Ru3PtRh2 (space group P3m1), -3% biaxial strain in the (0001) plane
functional: DFT (LDA)
remark: doubtful
E_strain: 55.20 meV per atom

tetragonal strontium hafnate (space group I4/mcm), ε_[100] = +0.75%, uniaxial
functional: DFT-PBE
E_strain: 0.452 meV per atom
uniaxial normal stress (compression negative): 1.577 GPa

Ta2O5 (space group Cmmm), +2% biaxial strain in the (100) plane, other dimensions held
functional: PET-OMat-S+D3(BJ) (machine-learned potential)
E_strain: 18.90 meV per atom
average in-plane stress (tensile positive): 10.28 GPa

W3MoSe4Te4 (space group Cm), +0.8% biaxial strain in the (100) plane
functional: MACE-MPA-0+D3(BJ) (machine-learned potential)
E_strain: 1.715 meV per atom
average in-plane stress (tensile positive): 1.492 GPa

rhombohedral barium titanate (space group R3m), (0001) plane strained biaxially by +1.5%
functional: rigid-ion Morse (force field)
remark: doubtful
E_strain: 6.523 meV per atom
average in-plane stress (tensile positive): 5.295 GPa

Ga10Mn2HfSr (space group Pmmm), (001) plane strained biaxially by +2.4%
functional: MACE-MPA-0 (machine-learned potential)
E_strain: 8.500 meV per atom
average in-plane stress (tensile positive): 2.887 GPa

molybdenum ditelluride, sheet, -2% in-plane uniaxial strain perpendicular to the shortest lattice vector
functional: PET-MAD-S 1.6 (machine-learned potential)
E_strain: 3.507 meV per atom
in-plane uniaxial stress (+ tensile, − compressive): -1.436 N/m

Ga2S2Te (space group I41md), +0.8% biaxial strain in the (001) plane
functional: PET-OMat-S+D3(BJ) (machine-learned potential)
E_strain: 0.590 meV per atom
average in-plane stress (tensile positive): 0.466 GPa

rock-salt NaF (space group Fm-3m), -2% uniaxial strain along [110]
functional: MACE-MPA-0 (machine-learned potential)
E_strain: 1.112 meV per atom
uniaxial normal stress (compression negative): -1.321 GPa

ZnCdSe2 (space group P3m1), +1% biaxial strain parallel to (0001), zero out-of-plane strain
functional: DFT-PBEsol
E_strain: 1.564 meV per atom
average in-plane stress (tensile positive): 1.199 GPa

Cu2Mg (space group I4/mmm), ε_[100] = +1.5%, uniaxial
functional: PET-MAD-S 1.6 (machine-learned potential)
E_strain: 0.128 meV per atom
uniaxial normal stress (compression negative): 0.239 GPa

rhombohedral aluminum carbide, +4.5% biaxial strain parallel to (11-20), zero out-of-plane strain
functional: MACE-MPA-0+D3(BJ) (machine-learned potential)
E_strain: 53.49 meV per atom
average in-plane stress (tensile positive): 14.93 GPa

AlIn3N4 (space group Pc), +2% biaxial strain parallel to (001), zero out-of-plane strain
functional: GFN1-xTB (tight binding)
E_strain: 7.248 meV per atom
average in-plane stress (tensile positive): 3.457 GPa

SnSi2 (space group C2/m), +2% uniaxial strain along [001]
functional: GFN1-xTB (tight binding)
E_strain: 2.011 meV per atom
uniaxial normal stress (compression negative): 1.172 GPa

AlIn2Sc4N7 (space group R3m), ε_[0001] = +1.5%, uniaxial
functional: DFT-PBE
E_strain: 2.799 meV per atom
uniaxial normal stress (compression negative): 5.397 GPa

SnGeSi14 (space group P-42m), (001) plane strained biaxially by -1.6%
functional: DFT-PBE
E_strain: 5.537 meV per atom
average in-plane stress (tensile positive): -2.596 GPa

Mg2ZnO3 (space group C2/m), -3% biaxial strain in the (001) plane, other dimensions held
functional: PET-MAD-S 1.6+D3(BJ) (machine-learned potential)
E_strain: 23.99 meV per atom
average in-plane stress (tensile positive): -14.86 GPa

indium(III) telluride (space group Imm2), under uniaxial strain of +3% in the [001] direction, other dimensions fixed
functional: DFT-PBE
E_strain: 2.102 meV per atom
uniaxial normal stress (compression negative): 0.565 GPa

Ni6PtFe (space group Pmm2), (010) plane strained biaxially by +1%
functional: MACE-MPA-0 (machine-learned potential)
E_strain: 2.454 meV per atom
average in-plane stress (tensile positive): 3.349 GPa

Ga3InN4 (space group Pm), ε_[010] = -1%, uniaxial
functional: GFN1-xTB (tight binding)
E_strain: 0.525 meV per atom
uniaxial normal stress (compression negative): -1.243 GPa

GaTlSeTe (space group P-6m2), ε_[1-100] = -2.25%, uniaxial
functional: PBE+D3(BJ)
E_strain: 1.645 meV per atom
uniaxial normal stress (compression negative): -0.602 GPa

Cd4KP3 (space group R-3m), (0001) plane strained biaxially by +3%
functional: PBEsol+D3(BJ)
E_strain: 14.28 meV per atom
average in-plane stress (tensile positive): 3.188 GPa

GeSnSi4N8 (space group P1), ε_[100] = +2.4%, uniaxial
functional: DFT-PBEsol
E_strain: 6.960 meV per atom
uniaxial normal stress (compression negative): 8.703 GPa

cubic strontium titanate (space group Pm-3m), +2.4% biaxial strain parallel to (001), zero out-of-plane strain
functional: DFT-PBE
E_strain: 15.98 meV per atom
average in-plane stress (tensile positive): 8.527 GPa

hexagonal nickel antimonide, (0001) plane strained biaxially by -0.75%
functional: PET-OMat-S (machine-learned potential)
E_strain: 0.751 meV per atom
average in-plane stress (tensile positive): -0.941 GPa

TiHfSr2O6 (space group Pmm2), +1.2% [001]/[010] shear strain
functional: DFT-PBEsol
E_strain: 0.452 meV per atom
shearing stress (τ): 0.943 GPa

HfTiPb2O6 (space group Pmm2), -3% biaxial strain parallel to (001), zero out-of-plane strain
functional: PET-OMat-S (machine-learned potential)
E_strain: 26.52 meV per atom
average in-plane stress (tensile positive): -10.91 GPa

cobalt pentlandite (Co9S8), (001) plane strained biaxially by -2%
functional: PET-OMAD-S (machine-learned potential)
E_strain: 9.320 meV per atom
average in-plane stress (tensile positive): -5.733 GPa

cubic potassium bismuthide (space group Fm-3m), under uniaxial strain of +2% in the [110] direction, other dimensions fixed
functional: SevenNet-l3i5+D3(BJ) (machine-learned potential)
E_strain: 1.406 meV per atom
uniaxial normal stress (compression negative): 0.564 GPa

TiWO4 (space group Cmmm), (010) plane strained biaxially by -2%
functional: PET-OMat-S (machine-learned potential)
remark: doubtful: it relaxed to a cell whose proportions differ from the given one's by over 8%
E_strain: 14.14 meV per atom
average in-plane stress (tensile positive): -10.48 GPa

bismuth sulfide (space group R-3m), (0001) plane strained biaxially by +0.75%
functional: r2SCAN+D3(BJ)
E_strain: 0.864 meV per atom
average in-plane stress (tensile positive): 0.748 GPa

W2S3Se (space group Pmm2), ε_[001] = -1%, uniaxial
functional: GFN1-xTB (tight binding)
E_strain: 1.064 meV per atom
uniaxial normal stress (compression negative): -1.982 GPa